Within r2SCAN+rVV10, Y2IrTe (space group R3m) is found to have a number of 4d electrons per yttrium atom in filled states of 1.9, an occupied Y 4d band center relative to the Fermi level of -2.69 eV, a number of 5d electrons per iridium atom in filled states of 8.3, an occupied Ir 5d band center relative to the Fermi level of -2.27 eV, a number of 5s electrons per tellurium atom in filled states of 1.7 and an occupied Te 5s band center relative to the Fermi level of -11.59 eV.

Within r2SCAN+rVV10, C8H6F8N4O8 (space group P21/c, monoclinic) is found to have a number of 2p electrons per nitrogen atom in filled states of 2.7, a mean energy of the filled nitrogen 2p states measured from the valence band edge of -5.85 eV, a number of 2p electrons per fluorine atom in filled states of 5.2 and a mean energy of the filled fluorine 2p states measured from the valence band edge of -5.10 eV.

Within r2SCAN+rVV10, BaLaAuSe3 (space group Cmcm, orthorhombic) is found to have a number of 5p electrons per barium atom in filled states of 6.0, a mean energy of the filled barium 5p states measured from the valence band edge of -12.88 eV, a number of 5d electrons per lanthanum atom in filled states of 1.9, a number of 4f electrons per lanthanum atom in filled states of 0.2, a mean energy of the filled lanthanum 4f states measured from the valence band edge of -1.26 eV and a number of 5d electrons per gold atom in filled states of 9.7.

CrPaAsO6 (space group P-31c, trigonal) was studied in r2SCAN+U, where its number of 4s electrons per arsenic atom in filled states equals 1.3, its occupied As 4s band center relative to the Fermi level equals -8.95 eV, its number of 4p electrons per arsenic atom in filled states equals 1.4, its occupied As 4p band center relative to the Fermi level equals -6.61 eV, its number of 2p electrons per oxygen atom in filled states equals 4.7 and its occupied O 2p band center relative to the Fermi level equals -4.14 eV.

Ta2Se3S (space group P-6m2, hexagonal) was studied in r2SCAN+rVV10, where its number of 5d electrons per tantalum atom in filled states equals 3.8, its number of 4p electrons per selenium atom in filled states equals 4.3, its occupied Se 4p band center relative to the Fermi level equals -3.13 eV, its number of 3p electrons per sulfur atom in filled states equals 4.5 and its occupied S 3p band center relative to the Fermi level equals -3.43 eV.

Within r2SCAN, Hf2ZrNi2Pd2Sb4 (space group Pm) is found to have a number of 5d electrons per hafnium atom in filled states of 3.1, an occupied Hf 5d band center relative to the Fermi level of -2.91 eV, a number of 4d electrons per zirconium atom in filled states of 3.1, an occupied Zr 4d band center relative to the Fermi level of -2.66 eV, a number of 3d electrons per nickel atom in filled states of 8.9 and an occupied Ni 3d band center relative to the Fermi level of -2.29 eV.

YPd2GeSi (space group I4mm) was studied in r2SCAN, where its number of 4d electrons per yttrium atom in filled states equals 2.0, its occupied Y 4d band center relative to the Fermi level equals -2.55 eV, its number of 4d electrons per palladium atom in filled states equals 9.3, its occupied Pd 4d band center relative to the Fermi level equals -3.78 eV, its number of 4s electrons per germanium atom in filled states equals 1.3 and its occupied Ge 4s band center relative to the Fermi level equals -9.38 eV.

Within r2SCAN, zinc metasilicate (ZnSiO3) (space group Ibam, orthorhombic) is found to have a number of 3d electrons per zinc atom in filled states of 9.9, a mean energy of the filled zinc 3d states measured from the valence band edge of -3.78 eV, a number of 3p electrons per silicon atom in filled states of 0.9, a mean energy of the filled silicon 3p states measured from the valence band edge of -4.44 eV, a number of 2p electrons per oxygen atom in filled states of 5.3 and a mean energy of the filled oxygen 2p states measured from the valence band edge of -2.73 eV.